First-principles data

the gas-phase dissociative ionization e⁻ + AlCpCl → AlCp + Cl⁺ + 2 e⁻ was studied in PBE0-D3(BJ)//ωB97X-D3(BJ) (remark: not checked against measurements), where its thermochemical threshold at 0 K equals 15.85 eV.